Formula & Symmetry & Method & Result \\
\hline
CaTa$_{2}$O$_{6}$ & P$\bar{3}$1m & r²SCAN & ΔE$_{f}$ -3.2 eV per atom \\
TaMoTe4 & Pmn21 & r²SCAN+D4 & cell volume per atom 26 Å^3/atom \\
Pd$_{3}$Cu & I4/mmm & r²SCAN & cell volume per atom 14 Å^3/atom \\
PbSnS$_{2}$ & P2$_{1}$/c & HSE06+D3 & cell volume per atom 24 Å^3/atom \\